We ran r2SCAN on V$_{\mathrm{O}}$ (q = 0) (site 6 of 8) in Ti$_{3}$SiO$_{8}$ (Cm, monoclinic) (36-atom cell) and found that its average outward displacement of the defect's nearest neighbors is 0.397 Å and its displacement d$_{max}$ of the most displaced host atom is 0.529 Å.